Crystal	Symmetry	System	Theory	Remark	Result
polar o-phase (Pca21) ZrO2 (110) film with 8 layers of metal ions and vacuum on both sides	-	c as the polar axis, 3 O removed from each side per 37 Å² cell, 2 F added for every O removed	r²SCAN+rVV10	not checked against measurements; it may have no barrier to the lower form; only metastable	surface stress along the cell's 5.08 Å edge (positive if tensile) -0.61 N/m; surface stress perpendicular to the cell's 5.08 Å edge (positive if tensile) -2.02 N/m; magnitude of the shear surface stress along the cell's 5.08 Å edge 0.23 N/m
freestanding anatase (I41/amd) TiO2 (100) slab with 3 cation layers	-	uncovered surfaces	LDA on r²SCAN+rVV10 geometries	not checked against measurements; these methods wrongly put other TiO2 phases below rutile	energy of the crystal that it was cut from relative to the bulk rutile (P42/mnm) phase -35.8 meV per cation
cleavage of bromine from surface-bound SiBr3CH3, with SiBr2CH3 and Br both staying adsorbed, on tetragonal MoSi2(112) terminated by silicon	-	-	rev-vdW-DF2	this method missed its lab check	activation barrier from the adsorbed reactant 0.57 eV; energy of the transition state relative to the gas-phase reactant 0.03 eV
reaction GeOI2(g) + e⁻ → GeOI⁺(g, rearranged) + I⁻(g) + e⁻	-	-	CCSD(T)//ωB97X-D3(BJ)	not checked against measurements	thermochemical threshold energy at 0 K 7.26 eV
RuSb	Pnma	-	r²SCAN with spin–orbit coupling	not checked against measurements	Fermi surface area summed over both spins 24.1 Å⁻²; mean Fermi velocity 3.50 ×10⁵ m/s; density of states at the Fermi level 0.995 states/(eV atom)
H-covered Si(001)-(2×1) having one Ge atom as the nearest non-bonded neighbour of the reaction site among equivalent top-layer sites	-	reaction H* + H* → H2(g) (recombinative desorption) at the two atoms of one dimer (Si-H and Si-H), A = 2.36 nm² per surface cell	transition-state theory on r²SCAN+rVV10	this method missed its lab check on barriers	log10 of the rate constant of crossing the barrier in s⁻¹ (400 °C) -6.2; log10 of the rate constant of crossing the barrier in s⁻¹ (600 °C) -1.7; log10 of the rate constant of crossing the barrier in s⁻¹ (800 °C) 1.2; log10 of the rate constant of crossing the barrier in s⁻¹ (1000 °C) 3.1
bare (0001) surface of α-Al2O3	-	surface Al atom (bonded to 6 O; 0.7 Å below the adsorbate-free surface's top heavy atom) beside the adsorbed product of the step Hf(NEtMe)4 → Hf(NEtMe)3* + NEtMe*, coverage 0.73 × 10¹⁴ cm⁻²	PBEsol ΔSCF on r²SCAN+rVV10 geometries	its lab check passed, but had no case like this; its calibration, in a metal, may not carry over; the product may have lower forms	core-level Al 2p3/2 binding energy (from the vacuum level of the adsorbate-free surface, calibrated to one measured line) 78.37 eV
(0001)-oriented hexagonal La2O3 with a hydroxylated surface carrying 10.0 OH sites per nm²	-	C atom (in C2H5S; bonded to 3 H and C) of reacted EtSH (split into C2H5S (on La) and H (on O)), coverage 0.83 × 10¹⁴ cm⁻²	HSE06 ΔSCF on r²SCAN+rVV10 geometries	not checked against measurements; one of several forms of this termination; the surface is metastable, as it has a lower form; other products may be lower; a little less sure, as it converged slowly	core-level C 1s binding-energy shift (relative to C bonded to 3 H and C in gaseous EtSH) -2.07 eV
bare Ru(0001)	-	reaction Ru(chd)(CO)3 → Ru(chd)(CO)2* + CO* (Ru(chd)(CO)3 = tricarbonyl(1,3-cyclohexadiene)ruthenium) at a full inhibitor layer of pyridine (bound by pyridine → pyridine*; 2.5 per nm²), less one molecule per cell,, 1.57 nm² cell	r²SCAN+rVV10	not checked against measurements; other bonds change too	reaction energy (from the separated reactants to the adsorbed products) -4.52 eV
the gas-phase dissociative ionization e⁻ + AlF3(C2H4) → AlF2(C2H4)⁺ + F + 2 e⁻	-	-	PBE0-D3(BJ)//ωB97X-D3(BJ)	not checked against measurements	thermochemical threshold energy at 0 K 13.47 eV
pristine Cu(111)	-	reaction Hf(NMe2)4 → Hf(NMe2)3* + NMe2* (Hf(NMe2)4 = tetrakis(dimethylamido)hafnium) at a full inhibitor layer of (dimethylamino)dimethyl(octyl)silane (bound by SiMe2(nOct)(NMe2) → SiC12H28N* + ½ H2; 1.3 per nm²), A = 1.48 nm² per cell	r²SCAN+rVV10	not checked against measurements; the inhibitors move aside, over an unknown barrier	reaction energy (from the separated reactants to the adsorbed products) 0.36 eV
amorphous oxide with a metal composition of In:Ga:Zn = 1:4:1	-	O atom (neighbours Ga at 1.89 Å (which has 3 O), In at 2.15 Å (5 O), In at 2.15 Å (5 O), Ga at 2.25 Å (5 O); 2.53 Å from the defect) at an O vacancy (charge +1; the missing O was bonded to 1 In and 2 Ga; nearest metals Ga at 1.7 Å, In at 2.2 Å, Ga at 2.7 Å, In at 3.4 Å and Ga at 3.4 Å)	LAK on r²SCAN geometries	a learned potential made the glass; this form is never the stable one in HSE06	net s spin on the atom (in its PAW sphere) 0.009 electrons; net p spin on the atom (in its PAW sphere) 0.063 electrons
tetragonal rutile SnO2	-	Co_i, in the energetically most favorable arrangement on its migration route	DFT (r2SCAN)	the supercell may bias an open shell's anisotropy; not checked against measurements	lowest principal value of the elastic dipole (positive if it expands the crystal) (charge +2, Fermi level at the valence band top) 5.5 eV; middle principal value of the elastic dipole (positive if it expands the crystal) (charge +2, Fermi level at the valence band top) 9.1 eV; highest principal value of the elastic dipole (positive if it expands the crystal) (charge +2, Fermi level at the valence band top) 15.2 eV
Si2N2O	Cmc21	Zn on Si's site, net spin 1 μB at charge -1 and 0 μB at charge -2	DD-r²SCAN + one-dimensional multiphonon theory with HSE06 coupling	from an extrapolated curve; other routes probably dominate; such values missed their lab check badly, and real capture can be far faster	direct multiphonon capture cross-section at 300 K (hole capture at charge -2) 4e-18 cm²
dissociative attachment process e + MoSCl → Cl⁻ + MoS in the gas phase	-	-	ωB97M-V//ωB97X-D3(BJ)	not checked against measurements	thermochemical threshold energy at 0 K 0.86 eV
monoclinic HfO2	P21/c	Co on Hf's site, charge +1, spin 1, about C1 symmetry, nucleus: Hf with 7 O at 2.03 to 2.37 Å, 4.1 Å from the atom with the most spin	r²SCAN on HSE06 geometries	hardly checked against measurements for such a metal; a lower, rearranged state exists; the ground state is unsure; the isotropic part lacks core polarization	isotropic ¹⁷⁷Hf hyperfine coupling a -6.18 MHz; axial ¹⁷⁷Hf hyperfine coupling b (A∥ = a + 2b) -0.35 MHz
amorphous InGaZnO4 of low density (5.53 g/cm³)	-	In atom (bonded to 5 O; 3.36 Å from the defect) at interstitial H (charge -1; as a hydroxyl; nearest metals Zn at 2.4 Å, Zn at 2.6 Å, In at 2.8 Å, Zn at 3.2 Å and In at 3.3 Å)	HSE06 on r²SCAN geometries	such values missed their lab check, which had only other elements; a learned potential made the glass; metals trap two of the electrons, and in HSE06 such forms are almost never as stable as charge +1	quadrupole coupling C_Q of ¹¹⁵In 378 MHz
LuAl3	#221	0.2 at.% Lu-rich	RPBE + transition-state theory with r²SCAN vibrations	the same calculation in r2SCAN missed its lab check on diffusion in compounds; a lower path may exist	Arrhenius activation energy at 300 °C of the net-transport (not tracer) diffusivity of whole formula units 1.45 eV; log10 of the net-transport (not tracer) diffusivity of whole formula units in cm²/s at 100 °C -23.0; log10 of the net-transport (not tracer) diffusivity of whole formula units in cm²/s at 300 °C -16.1; log10 of the net-transport (not tracer) diffusivity of whole formula units in cm²/s at 400 °C -14.3
Σ7(321)[-111] symmetric tilt GB of CsCl-type RuAl with Al replacing Ru	-	boundary loaded with 3.0 solute atoms per nm²	PBEsol + Landauer transport	the same calculation in r2SCAN missed its lab check on pure metals' clean boundaries; may not be converged	specific resistance added to the clean boundary's 0.34 fΩ m²; specific resistance 1.41 fΩ m²; mean electron reflection probability 65.9 %; Landauer conductance per area 0.4666 ×10¹⁵ S/m²
amorphous Si3N4 with 4.3×10¹⁴ cm⁻² NH2 and 4.3×10¹⁴ cm⁻² NH	-	MoCl5 adsorbed on a full inhibitor layer of pivalic acid (bound by tBuCOOH + NH2* → C5H9O2* + NH3; 3.4 per nm²), A = 1.16 nm² per cell	r²SCAN+rVV10	not checked against measurements; one patch of a glass that a learned potential made; the slab has a lower form	molecular adsorption energy (negative if bound) -0.53 eV
reaction TiCpNCl2* → TiCpNCl* + Cl* on N/Ti-terminated TiN(100)	-	-	rev-vdW-DF2	this method puts whole depositions too far uphill	reaction energy (each species adsorbed separately) -0.28 eV
amorphous oxide with a metal composition of In:Ga:Zn = 1:2:1	-	O atom (bonded to 2 In, 1 Ga and 1 Zn; 2.85 Å from the defect) at interstitial H (charge -1; as H on metal; nearest metals Zn at 1.6 Å, In at 2.2 Å, Ga at 2.2 Å, Ga at 3.3 Å and Zn at 3.6 Å)	DFT (r2SCAN)	such values missed their lab check; a learned potential made the glass; usually not the lowest form at this charge; includes a lasting rearrangement of the glass; the sign means little, as η is near 1	quadrupole coupling C_Q of ¹⁷O -2.51 MHz; field-gradient asymmetry η 0.97
Si(111), with one F on each top Si atom	-	etch step (*Si)2SiF2 + HCl(g) → (*Si)SiClF2 + *SiH (HCl breaking the Si-Si back bond; once the site has reacted with 1 F2), 1.15 nm² cell	r²SCAN+rVV10	not checked against measurements; an adsorbed atom starts beneath the surface; other bonds change too	reaction energy (from the separated reactants to the product) -0.69 eV
α-cristobalite SiO2(101) with 4.9 F per nm²	-	ligand transfer F* + SiCl(CH3)3 → Cl* + SiF(CH3)3, which hands Cl to a top Si atom (originally bonded to 3 O and 1 F), 1.63 nm² cell	transition-state theory on r²SCAN+rVV10	this method missed its lab check on barriers	log10 of the rate of crossing the barrier in s⁻¹ (from the gas at 1 Torr, per free site, 150 °C) -18.3; log10 of the rate of crossing the barrier in s⁻¹ (from the gas at 1 Torr, per free site, 250 °C) -14.8; log10 of the rate of crossing the barrier in s⁻¹ (from the gas at 1 Torr, per free site, 350 °C) -12.3; log10 of the rate constant of crossing the barrier in s⁻¹ (from the adsorbed state, 150 °C) -11.6; log10 of the rate constant of crossing the barrier in s⁻¹ (from the adsorbed state, 250 °C) -7.2; log10 of the rate constant of crossing the barrier in s⁻¹ (from the adsorbed state, 350 °C) -4.2
Si–Br cleavage reaction of SiH3-Br with HF2⁻ in water	-	microsolvated by 3 extra waters, 1 mol/L etchant, associative route, not the most favorable path found	LC-ωPBE-D3(BJ)/SMD//B3LYP-D4	this method missed its lab check; rough, as a constrained structure stands in for a saddle	Gibbs energy barrier at 25 °C (largest rise from the reactants or any minimum reached first) 32.1 kJ/mol
elementary step Nb(CH3)Cl* + * → NbCl* + CH3* on Si-terminated NbSi2(10-12)	-	-	r²SCAN+rVV10//rev-vdW-DF2	the same calculation in rev-vdW-DF2 missed its lab check	activation barrier from the adsorbed reactant 0.68 eV
monoclinic (P21/c) ZrO2 with Ba on 3.12% of the cation sites and compensating vacancies on 1.56% of the O sites	-	clamped to the polar phase's (001) plane at 0% biaxial strain, in its own lowest orientation, one quasi-random Zr31BaO63 cell	DFT (PBEsol)	not checked against measurements	calculated band gap (counting any defect levels) 3.63 eV
the reaction Co(CO)4* → Co(CO)3* + CO* on Co/Si-terminated CoSi(100)	-	-	harmonic transition-state theory on rev-vdW-DF2	this method missed its lab check on barriers; it probably has a faster way to split; no saddle was found on the path; a reactant or product has no intact minimum	log10 of the backward rate constant in s⁻¹ (300 °C, per site at unit coverages) -1.2
gas-phase dissociative ionization e⁻ + GaMe2Cl → GaMe2 + Cl⁺ + 2 e⁻	-	-	B2GP-PLYP-D3(BJ)//ωB97X-D3(BJ)	not checked against measurements	thermochemical threshold energy at 0 K 17.59 eV
short-circuited metal-ferroelectric-metal capacitor of P4mm BaTiO3(001) with RuO2-terminated SrRuO3(001) as the metal	-	BaO-terminated film of 13 cation planes, cubic perovskite SrRuO3 electrodes coherently strained to the film, sharp interfaces, monodomain	r²SCAN+rVV10	the same calculation in HSE06 missed its lab check; sensitive to spin	electron barrier (interface that the polarization points away from) 0.98 eV; electron barrier (interface that the polarization points toward) 0.43 eV; hole barrier (interface that the polarization points away from) 1.22 eV; hole barrier (interface that the polarization points toward) 1.77 eV
aqueous half-reaction [Cu(C2H3N3)(H2O)5]²⁺ + e⁻ ⇌ [Cu(C2H3N3)(H2O)2]⁺ + 3 H2O	-	ligand, in any protonation state: 1,2,4-triazole	ωB97M-V/SMD//B3LYP-D4 with 12 explicit outer waters	the method's mean absolute error on like measurements is 0.19 V; a structure keeps a stray imaginary mode	standard reduction potential vs SHE 0.26 V
reaction Co(iPr-amd)* → Co* + iPr-amd* on Co(0001)	-	iPr-amd: N,N'-diisopropylacetamidinate	r²SCAN+rVV10//rev-vdW-DF2	the same calculation in rev-vdW-DF2 missed its lab check	activation barrier from the adsorbed reactant 0.55 eV